DFT-PBEsol gives a neutral selenium monovacancy in a sheet of Hf2SnSe6 (relative to the pure elements, supercell of 36 atoms) a formation energy of 1.09 eV.

DFT-PBEsol gives neutral interstitial zirconium in LaY14Zr (P4/mmm, tetragonal) (relative to the pure elements, supercell of 32 atoms) a formation energy of 2.06 eV.

r²SCAN+SOC predicts that neutral interstitial silver in Sr2AgZn (P4/mmm, tetragonal) (relative to the pure elements, supercell of 32 atoms) (remark: doubtful: it includes the strain energy of another functional's geometry) has a formation energy of 0.70 eV.

DFT (LDA) gives a neutral bromine antisite on the sodium site (site 2 of 2) in CsNa2YBr6 (R3, rhombohedral) (relative to the pure elements, supercell of 30 atoms) (remark: doubtful: it includes the strain energy of another functional's geometry) a formation energy of 2.92 eV.

r²SCAN+SOC predicts that a neutral silver monovacancy in Ag4SnSe5 (I4/m, tetragonal) (relative to the pure elements, supercell of 40 atoms) (remark: doubtful: it includes the strain energy of another functional's geometry) has a formation energy of 0.61 eV.

BLYP gives a neutral antimony monovacancy (site 2 of 4) in In5Al2Sb7 (Imm2, orthorhombic) (relative to the pure elements, supercell of 28 atoms) (remark: doubtful: it includes the strain energy of another functional's geometry) a formation energy of 2.07 eV.

DFT-r2SCAN gives a neutral phosphorus antisite on the arsenic site in In2GaP2As (Cm, monoclinic) (relative to the pure elements, supercell of 36 atoms) a formation energy of -0.03 eV.

vdW-DF2 predicts that a neutral tin monovacancy in HfZrSn (Pnma, orthorhombic) (relative to the pure elements, supercell of 24 atoms) (remark: doubtful: it includes the strain energy of another functional's geometry) has a formation energy of 2.18 eV.

PET-OMAD-S (machine-learned potential) gives a neutral Nb-on-W antisite in NbWS3Te (Pm) (36-atom cell, from the pure elements) (remark: doubtful: it includes the strain energy of another functional's geometry) a formation energy of -0.77 eV.

DFT-PBEsol predicts that a neutral antimony monovacancy in FrNa2SbS4 (I-42m, tetragonal) (relative to the pure elements, supercell of 32 atoms) (remark: doubtful) has a formation energy of 6.74 eV.

DFT-PBEsol predicts that a neutral gallium monovacancy in Ti3GaN2 (P6_3/mmc, hexagonal) (relative to the pure elements, supercell of 48 atoms) has a formation energy of 3.05 eV.

DFT-PBEsol gives a neutral Ge-on-Si antisite in Sn2GeSi (P63mc) (32-atom cell, from the pure elements) a formation energy of -0.25 eV.

DFT (LDA) predicts that a neutral germanium antisite on the tin site in SnGe6 (P-1, triclinic) (28-atom cell, Ge-rich growth conditions) has a formation energy of 0.09 eV.

DFT-HSE06 gives a neutral Sr interstitial in SrMgAg5 (I-4m2) (28-atom cell, from the pure elements) (remark: doubtful: it includes the strain energy of another functional's geometry) a formation energy of 4.36 eV.

r²SCAN+D3(BJ)-ATM predicts that a neutral tellurium antisite on the cadmium site (site 1 of 3) in Mg3Cd3S2Te4 (P1, triclinic) (relative to the pure elements, supercell of 36 atoms) has a formation energy of 2.61 eV.

DFT-HSE06 gives a neutral chlorine antisite on the bromine site in RbTlClBr (P4/mmm, tetragonal) (relative to the pure elements, supercell of 32 atoms) (remark: doubtful: it includes the strain energy of another functional's geometry) a formation energy of -0.32 eV.

DFT-HSE06 predicts that a neutral Sn vacancy (site 3 of 4) in SrY2Sn9 (P4/mmm) (24-atom cell, from the pure elements) (remark: doubtful: it includes the strain energy of another functional's geometry) has a formation energy of 0.74 eV.

MS-B86bl predicts that neutral interstitial boron in Y5Co2Cu (Fmmm, orthorhombic) (relative to the pure elements, supercell of 32 atoms) (remark: doubtful: it includes the strain energy of another functional's geometry) has a formation energy of 0.32 eV.

DFT-HSE06 predicts that neutral interstitial hafnium in Hf2CSi (P6_3/mmc, hexagonal) (relative to the pure elements, supercell of 32 atoms) (remark: doubtful: it includes the strain energy of another functional's geometry) has a formation energy of 2.50 eV.

r²SCAN+SOC predicts that neutral interstitial strontium in Ba2SrPd9 (C2/m, monoclinic) (relative to the pure elements, supercell of 36 atoms) (remark: doubtful: it includes the strain energy of another functional's geometry) has a formation energy of 1.18 eV.

r²SCAN+D4 predicts that a neutral oxygen monovacancy (next to 1 Al and 3 Ga) in CuGa4AlO8 (F-43m, cubic) (relative to the pure elements, supercell of 28 atoms) has a formation energy of 6.26 eV.

DFT-r2SCAN predicts that a neutral Cu-on-Sn antisite (site 2 of 3) in Ni3Au2CuSn6 (P-3m1) (36-atom cell, from the pure elements) (remark: doubtful) has a formation energy of 1.24 eV.

DFT-PBEsol predicts that a neutral silicon monovacancy (site 3 of 5) in W4MoGe5Si5 (Cm, monoclinic) (relative to the pure elements, supercell of 30 atoms) has a formation energy of 2.38 eV.

DFT-r2SCAN gives a neutral Ca interstitial in Ca5InGa2 (Fmmm) (32-atom cell, from the pure elements) a formation energy of 0.94 eV.

DFT-PBEsol predicts that a neutral magnesium monovacancy (next to 6 Ga and 6 Mg) in Mg2Ga (R32, rhombohedral) (24-atom cell, Ga-rich growth conditions) (remark: doubtful) has a formation energy of 0.36 eV.

DFT-HSE06 predicts that a neutral H vacancy (site 2 of 2) in K3H2GeNO3 (P-1) (40-atom cell, from the pure elements) has a formation energy of 2.54 eV.

DFT-HSE06 gives a neutral P vacancy in In2Al2PSb3 (P-4m2) (32-atom cell, from the pure elements) (remark: doubtful: it includes the strain energy of another functional's geometry) a formation energy of 2.73 eV.

GAM gives a neutral nitrogen monovacancy (next to 3 Nb and 3 Ti) in TiNbWN3 (P3m1, trigonal) (relative to the pure elements, supercell of 24 atoms) a formation energy of 3.01 eV.

r²SCAN+SOC predicts that neutral interstitial xenon in Hf5IrGa2 (Fmmm, orthorhombic) (relative to the pure elements, supercell of 32 atoms) (remark: doubtful: it includes the strain energy of another functional's geometry) has a formation energy of 7.92 eV.

DFT-HSE06 gives a neutral zinc antisite on the platinum site (site 1 of 3) in Pt5Zn3 (Cmmm, orthorhombic) (32-atom cell, Pt-rich growth conditions) (remark: doubtful: it includes the strain energy of another functional's geometry) a formation energy of 0.49 eV.

SCAN gives a neutral Te-on-Pb antisite (next to 3 Se and 3 Te) in Pb4SSeTe2 (R-3m) (32-atom cell, from the pure elements) (remark: doubtful: it includes the strain energy of another functional's geometry) a formation energy of 1.95 eV.

DFT-r2SCAN predicts that a neutral vanadium monovacancy (next to 1 Cr, 4 Mn and 9 V) in V4CrMn (P4/mmm, tetragonal) (relative to the pure elements, supercell of 24 atoms) has a formation energy of 4.00 eV.